Simulation summary

Task: estimate the r²SCAN + SOC result for mobile electrons in O6Sr2TaY [I4/m, no. 87].
Answer: Seebeck coefficient S at T = 600 K and doping concentration 1e+18 cm⁻³ -689 uV/K, Seebeck coefficient S at T = 600 K and doping concentration 1e+19 cm⁻³ -492 uV/K, Seebeck coefficient S at T = 600 K and doping concentration 1e+20 cm⁻³ -300 uV/K and Seebeck coefficient S at T = 600 K and doping concentration 1e+21 cm⁻³ -126 uV/K